Ag4ZnCdGe2Se6Te2 in Pm | DFT-PBEsol | volume 26 Å³ per atom
BaMgAu in P4/nmm, #129 | DFT-PBEsol | volume 29 Å³ per atom